DFT results

When C11H17NO3 (P1) is calculated with r2SCAN+rVV10 shifted to the HSE06 gap, the refractive index at 589 nm in a direction 31° from the b axis is 1.55, the refractive index n at 20° from [100] (λ = 589 nm) is 1.64 and the n (λ = 589 nm, E at 27° to c) is 1.67.
We ran r2SCAN shifted to the HSE06 gap on Rb3K2AtO6 (C2/m) and found that its refractive index at 589 nm for light polarized along a is 1.81, its index of refraction for b-polarized light (589 nm) is 1.82 and its refractive index n for 589 nm light polarised normal to (001) is 1.83.
When monoclinic Cs5S2F (#15) is calculated with r2SCAN+rVV10 shifted to the HSE06 gap, the refractive index n at 19° from [100] (λ = 589 nm) is 1.93, the n (λ = 589 nm, E at 16° to c) is 1.98 and the index of refraction for b-polarized light (589 nm) is 1.99.
When monoclinic Na2SrNpCl8 (sodium strontium neptunium chloride) (#10) is calculated with r2SCAN+rVV10 shifted to the HSE06 gap, the refractive index n at 38° from [100] (λ = 589 nm) is 1.71, the index of refraction for b-polarized light (589 nm) is 1.74 and the n (λ = 589 nm, E at 39° to c) is 1.75.